First-principles data

crystal & space group & system & theory & volume [Å³/atom] \\
\hline
Sn$_4$PbS$_2$Se$_3$ & Imm2, #44 & - & DFT-LDA & 24.9 \\
lithium lutetium bismuth telluride Li$_2$LuBiTe$_4$ & P2/m, #10 & - & PET-MAD-S 1.6 (machine-learned potential) & 28.7 \\
tetragonal Mn₃AuN & P4̄m2, tetragonal & - & DFT (r2SCAN) & 13.1 \\
Rb$_3$TeH & Pm$\bar{3}$m, #221 & - & DFT (PBEsol) & 33.9 \\
barium manganese germanide BaMn$_2$Ge$_2$ & I4/mmm, #139 & - & DFT (PBEsol) & 20.2 \\
potassium gold chloride K$_4$AuCl$_3$ & Pm$\bar{3}$m, #221 & - & DFT-LDA & 29.2 \\
Ge$_3$Si$_5$ & R3m, #160 & - & PET-MAD-S 1.6 (machine-learned potential) & 21.1 \\
Hf$_3$NbCN$_3$ & Amm2, #38 & - & DFT (PBEsol) & 11.4 \\
scandium iridium boride ScIr$_3$B$_2$ & P6/mmm, #191 & - & HSE03 & 12.7 \\
intermetallic Ba$_2$AuAl$_7$ & P$\bar{4}$m2, #115 & - & DFT (r2SCAN) & 23.3 \\
La$_5$YSnSiC$_2$ & Immm, #71 & - & DFT (PBEsol) & 25.9 \\
scandium gallium nitride Sc$_5$Ga$_3$N$_8$ & Immm, #71 & - & hybrid DFT (HSE06) & 10.7 \\
copper silicide Cu$_4$Si & I4/m, #87 & - & optB88-vdW & 12.1 \\
Sn$_3$SiO$_8$ & P$\bar{4}$m2, #115 & at 2.5 GPa & HSE12s & 12.0 \\
ScPtPdIn & F-43m & - & MACE-MPA-0 (machine-learned potential) & 17.9 \\
intermetallic CaYAu$_2$Li$_2$ & Cm, #8 & - & r²SCAN+SOC & 20.9 \\